First-principles data

RbScSn2O6 (C2/m)
functional: r²SCAN+rVV10
mean atomic volume: 14.9 Å^3/atom